Computed values

Q: What does DFT (PBEsol) give for Cs2CdGeS2O2 (space group C2) (remark: doubtful: the cell and its end members may not have kept one structure)?
A: The mixing energy relative to Cs2CdGeO4 and Cs2CdGeS4 in the I-4 structure is 46.92 meV/atom.